Calculated properties

Formula & Symmetry & Case & Method & Remark & a$_{iso}$(⁹¹Zr) [MHz] \\
\hline
monoclinic zirconium dioxide & P2$_1$/c & V$_\text{O}$-Cl$_\text{O}$ pair, charge 0, spin 1/2, on the O site with 3 Zr at a mean 2.09 Å and the O site with 3 Zr at a mean 2.09 Å, about C1 symmetry, nucleus: Zr with 6 O at 2.03 to 2.32 Å and 1 Cl at 2.47 Å, 4.59 Å from the atom with the most spin & r2SCAN on HSE06 geometries & hardly checked against measurements for such a metal; much of the isotropic part may be the PAW potential's error; the isotropic part is numerically unsure by about 3 MHz; the orbital term is left out, and may be large; the isotropic part lacks core polarization; in a test radical the isotropic part was over 25% off the all-electron value & -5.41 \\
ordered Hf$_{0.5}$Zr$_{0.5}$O$_2$ & Pc & V$_\text{O}$-Ga$_\text{Hf}$ pair, polar orthorhombic phase, Hf and Zr in alternate (001) planes, charge +2, spin 1/2, on the O site with 2 Hf and 1 Zr at a mean 2.11 Å, about C1 symmetry, nucleus: Zr with 7 O at 2.02 to 2.32 Å, 2.32 Å from the atom with the most spin & r2SCAN on HSE06 geometries & the isotropic part is numerically unsure by about 3 MHz; the isotropic part lacks core polarization; in a test radical the isotropic part was over 25% off the all-electron value & 9.10 \\